m-zirconia, Ti_Zr-V_O complex, charge -1, spin 1/2, on the O site with 3 Zr at a mean 2.09 Å, about C1 symmetry, nucleus: Zr with 6 O at 2.04 to 2.29 Å, 3.85 Å from the atom with the most spin; PBEsol on HSE06 geometries (remark: hardly checked against measurements for such a metal; the isotropic part lacks core polarization); b(⁹¹Zr) (axial hf coupling, A∥ = a + 2b) 2.21 MHz